{"formula": "Al3As2Sb", "sg": "I-4m2", "case": "using the Ga3As2Sb cell parameters", "xc": "PBEsol", "shear modulus (Hill average) [GPa]": 35.00, "Young's modulus (Hill average) [GPa]": 89.86, "elastic constant C11 [GPa]": 123.8, "elastic constant C12 [GPa]": 31.34, "elastic constant C13 [GPa]": 53.61}
{"formula": "Sr2CuO3", "sg": "Immm", "xc": "AM05", "density of states within about 0.2 eV of the Fermi level [states/eV per atom]": 0.117}
{"formula": "CdHgZnSe3", "sg": "Imm2", "case": "[100] axis strained uniaxially by -0.75%", "xc": "PBEsol", "energy relative to the unstrained cell [meV/atom]": 0.261, "uniaxial stress, positive in tension [GPa]": -0.388}
{"formula": "CsLaSi4", "sg": "Pmmm", "xc": "SCAN", "density of states within about 0.2 eV of the Fermi level [states/eV per atom]": 0.282}